Calculated properties

crystal	symmetry	method	mean electron mass [electron masses]
Ba<sub>2</sub>As<sub>2</sub>O<sub>5</sub>	P2<sub>1</sub>/c, monoclinic	WC	1.01